First-principles data

At the r²SCAN level, tetragonal Al5In (P4/mmm) shows a density of states N(E) averaged over approximately EF ± 0.4 eV of 0.407 states/eV per atom.
At the PBEsol level, Hf3Zr4TiN8 (Cm) shows a density of states N(E) averaged over approximately EF ± 0.4 eV of 0.331 states/eV per atom.